Q: What does transition-state theory on rev-vdW-DF2//r²SCAN+rVV10 give for the reaction Ru(EtCp)2 → C14H17Ru* + H* (by C-H scission, on the surface's metal atoms; Ru(EtCp)2 = bis(ethylcyclopentadienyl)ruthenium) at a full inhibitor layer of aniline (bound by aniline → C6H6N* + ½ H2; 4.0 per nm²) on 0.25 ML O(hcp)/Ru(0001) in the (2×2) phase (surface cell area 1.76 nm², p = 10 Pa) (remark: not checked against measurements; assumes that the H is carried off; with estimated vibrations)?
A: The lg(r_net / s⁻¹) per site, competing pathways excluded, T = 150 °C is -17.7, the lg(r_net / s⁻¹) per site, competing pathways excluded, T = 250 °C is -14.4 and the lg(r_net / s⁻¹) per site, competing pathways excluded, T = 350 °C is -12.1.

Q: What does transition-state theory on rev-vdW-DF2//r²SCAN+rVV10 give for the reaction [C2H2N3]* + Mo(CO)6 → [C2H2N3]Mo(CO)5* + CO at a full inhibitor layer of 1,2,4-triazole (bound by triazole → C2H2N3* + ½ H2; 5.6 per nm²) on bare TiN(100) (1.78 nm² cell, gas at 10 Pa) (remark: not checked against measurements; from a constrained structure, not a true saddle; with estimated vibrations)?
A: The Arrhenius activation energy for reaction from the adsorbed state (250 °C) is 1.11 eV, the log10 of the rate constant from the adsorbed state in s⁻¹ at 250 °C is -0.1, the decadic logarithm of the reverse reaction rate constant, k in s⁻¹, at 250 °C is 5.4 and the log10 of the reaction probability at 250 °C is -12.4.

Q: What does ωB97M-V//r²SCAN+rVV10 give for the reaction O-H* + HfCl4 → O-HfCl3* + HCl at a full inhibitor layer of CF3C2H4SH (bound by CF3C2H4SH + OH* → C3H4SF3* + H2O; 3.3 per nm²), less one molecule per cell, on amorphous HfO2 with 6.7×10¹⁴ OH/cm² (1.19 nm² supercell) (remark: not checked against measurements; one patch of a glass that a learned potential made)?
A: The saddle-point energy relative to the isolated reactants is -0.69 eV, the activation energy from the adsorbed state is 0.96 eV, the ΔETS, inhibited minus uninhibited surface, each at its best site is 0.91 eV, the ΔEr for forming the adsorbed products from the non-interacting reactants is -0.90 eV and the ΔE, separated reactants → separated products is -0.62 eV.

Task: estimate the r²SCAN+rVV10 result for tetrakis(dimethylamido)molybdenum adsorbed on a full inhibitor layer of aniline (bound by aniline → C6H6N* + ½ H2; 2.7 per nm²) on W(110) (clean surface) (1.48 nm² supercell) (remark: not checked against measurements).
Answer: adsorption energy for molecular (undissociated) adsorption, negative if favorable -0.81 eV

Q: What does transition-state theory on rev-vdW-DF2//r²SCAN+rVV10 give for the reaction O-H* + Hf(MeCp)2Me(OMe) → O-Hf(MeCp)2(OMe)* + CH4 (Hf(MeCp)2Me(OMe) = methoxo(methyl)bis(methylcyclopentadienyl)hafnium) on (101)-oriented α-cristobalite SiO2 with single ≡Si–OH groups at a surface concentration of 4.9 nm⁻² (surface cell area 1.63 nm², p = 10 Pa) (remark: this method missed its lab check on sticking probabilities; an upper limit; with estimated vibrations)?
A: The lg(r_net / s⁻¹) per site, competing pathways excluded, T = 150 °C is -4.0, the lg(r_net / s⁻¹) per site, competing pathways excluded, T = 250 °C is -4.2, the lg(r_net / s⁻¹) per site, competing pathways excluded, T = 350 °C is -4.3 and the lg(r_net / s⁻¹) per site, competing pathways excluded, T = 450 °C is -4.4.